DFT-r2SCAN gives an O atom (bonded to 3 In; 3.53 Å from the defect) at an O vacancy (charge 0; the missing O was bonded to 1 In, 1 Ga and 2 Zn; nearest metals Ga at 1.8 Å, Zn at 1.9 Å, Zn at 2.4 Å, In at 2.5 Å and In at 3.4 Å) in amorphous In-Ga-Zn oxide (In:Ga:Zn = 3:1:2) (remark: such values missed their lab check; a learned potential made the glass) a ¹⁷O QCC (C_Q) of 4.61 MHz and a quadrupolar asymmetry of 0.48.
LAK on r2SCAN geometries predicts that an O atom (bonded to 2 Ga and 1 Zn at 1.82 to 2.00 Å) in a-InGaZnO4 (low density, 4.75 g/cc) (defect-free quenched configuration #7) (remark: such values missed their lab check; a learned potential made the glass; the sign means little, as η is near 1) has a ¹⁷O QCC (C_Q) of -4.09 MHz.
DFT-r2SCAN gives an O atom (bonded to 1 In and 2 Ga; 3.76 Å from the defect) at interstitial H (charge +1; as a hydroxyl; nearest metals Ga at 2.4 Å, In at 2.5 Å, Zn at 2.8 Å, Ga at 2.9 Å and In at 3.4 Å) in amorphous oxide with a metal composition of In:Ga:Zn = 2:2:1 (remark: such values missed their lab check; a learned potential made the glass) a ¹⁷O QCC (C_Q) of 6.67 MHz and a quadrupolar asymmetry of 0.44.
LAK on r2SCAN geometries gives an O atom (bonded to 4 Zn; to 1 In and 3 Zn without the defect; 3.55 Å from the defect) at an O vacancy holding one H (charge +1; as H on metal; the missing O was bonded to 4 Zn; nearest metals Zn at 2.0 Å, Zn at 2.0 Å, Zn at 2.0 Å, Zn at 3.0 Å and Zn at 3.4 Å) in amorphous oxide with a metal composition of In:Ga:Zn = 1:1:4 (remark: such values missed their lab check; a learned potential made the glass) a ¹⁷O QCC (C_Q) of -1.50 MHz.
DFT-r2SCAN predicts that an O atom (bonded to 1 In and 2 Ga; 2.93 Å from the defect) at interstitial H (charge -1; as a hydroxyl; nearest metals Ga at 2.6 Å, In at 2.6 Å, In at 2.6 Å, In at 2.7 Å and In at 3.2 Å) in amorphous In-Ga-O with In:Ga = 1:1 (remark: such values missed their lab check; a learned potential made the glass; it may ionize in a larger cell; metals trap two of the electrons, and in HSE06 such forms are almost never as stable as charge +1) has a ¹⁷O QCC (C_Q) of 5.89 MHz and a quadrupolar asymmetry of 0.60.
LAK on r2SCAN geometries gives an O atom (bonded to 2 In and 2 Zn at 1.96 to 2.22 Å) in amorphous oxide with a metal composition of In:Ga:Zn = 4:2:3 (defect-free quenched configuration #2) (remark: such values missed their lab check; a learned potential made the glass) a ¹⁷O QCC (C_Q) of -1.34 MHz.
DFT-r2SCAN predicts that an O atom (bonded to 4 In; 2.85 Å from the defect) at an O vacancy (charge +2; the missing O was bonded to 2 In and 1 Zn; nearest metals Zn at 2.0 Å, In at 2.4 Å, In at 2.5 Å, In at 3.4 Å and In at 3.5 Å) in amorphous oxide with a metal composition of In:Ga:Zn = 5:1:3 (remark: such values missed their lab check; a learned potential made the glass) has a ¹⁷O QCC (C_Q) of -2.76 MHz and a quadrupolar asymmetry of 0.76.
r2SCAN with semicore states gives an O atom (bonded to 1 In and 2 Ga at 1.84 to 2.22 Å) in amorphous In-Ga-O with In:Ga = 3:1 (defect-free quenched configuration #4) (remark: such values missed their lab check; a learned potential made the glass) a ¹⁷O QCC (C_Q) of 5.43 MHz.